Compound, System, Theory, Remark, Base-10 logarithm of the limiting high-pressure rate constant k_∞ in cm³ molecule⁻¹ s⁻¹ at 100 °C, Base-10 logarithm of the limiting high-pressure rate constant k_∞ in cm³ molecule⁻¹ s⁻¹ at 200 °C, Base-10 logarithm of the limiting high-pressure rate constant k_∞ in cm³ molecule⁻¹ s⁻¹ at 300 °C, Base-10 logarithm of the limiting high-pressure rate constant k_∞ in cm³ molecule⁻¹ s⁻¹ at 400 °C
the gas-phase oxidative addition PtCl2(CO)2 + PH3 → PtH(PH2)Cl2(CO)2, -, transition-state theory with Eckart tunneling on PW6B95-D3(BJ)//ωB97X-D3(BJ), the same calculation in ωB97M-V missed its lab check on rates; may be far slower at low pressure, -33.3, -29.1, -26.3, -24.3
protolytic ligand exchange Ti(CH₃CH(CH₃)O)4 + HI → Ti(CH₃CH(CH₃)O)3I + CH₃CH(CH₃)OH in the gas phase, -, transition-state theory with Eckart tunneling on PW6B95-D3(BJ)//ωB97X-D3(BJ), "the same calculation in ωB97M-V missed its lab check on rates; overstated, as the saddle lies below the reactants; another path may be far faster", -10.5, -11.2, -11.7, -12.0
bimolecular oxidative-addition reaction between Rh(CH₂CHCH₂)(CO)₂(g) and HBr(g) producing RhH(CH₂CHCH₂)Br(CO)₂(g), -, transition-state theory with Eckart tunneling on CCSD(T)//ωB97X-D3(BJ), "the same calculation in ωB97M-V missed its lab check on rates; may be far slower at low pressure; its basis overbinds saddles with such heavy atoms, so the barrier is probably too low", -19.2, -18.0, -17.2, -16.6
gas-phase abstraction Ru(Me-amd)2(CO)2 + OH → Ru(CH3NC(CH2)NCH3)(Me-amd)(CO)2 + H2O, "Me-amd: N,N'-dimethylacetamidinate", transition-state theory with Eckart tunneling on PW6B95-D3(BJ)//ωB97X-D3(BJ), not checked against measurements, -12.1, -12.3, -12.4, -12.4
the gas-phase protolysis Rh(hfac)(CO)2 + CH3CH(CH3)OH → Rh(CH3CH(CH3)O)(CO)2 + Hhfac, "Hhfac: hexafluoroacetylacetone (enol), hfac: hexafluoroacetylacetonate", transition-state theory with Eckart tunneling on PW6B95-D3(BJ)//ωB97X-D3(BJ), the same calculation in ωB97M-V missed its lab check on rates; a lower saddle may exist, -34.6, -30.6, -28.0, -26.1
gas-phase reaction MoO₂Cl₂ + PH₃ → MoO₂(PH₂)Cl + HCl, -, transition-state theory with Eckart tunneling on PW6B95-D3(BJ)//ωB97X-D3(BJ), the same calculation in ωB97M-V missed its lab check on rates, -29.9, -26.4, -24.0, -22.3
vapor-phase ligand metathesis of ZrCl₄ with GeH₄ giving ZrHCl₃ and GeH₃Cl, -, transition-state theory with Eckart tunneling on r2SCAN-D4//ωB97X-D3(BJ), not checked against measurements, -33.1, -28.8, -26.0, -24.0
the gas-phase ligand exchange Rh(hfac)(CO)2 + SiH2Cl2 → RhH(CO)2 + SiHCl2OC(CF3)(CHC(CF3)(O)), hfac: hexafluoroacetylacetonate, transition-state theory with Eckart tunneling on r2SCAN-D4//ωB97X-D3(BJ), not checked against measurements, -27.5, -25.0, -23.4, -22.3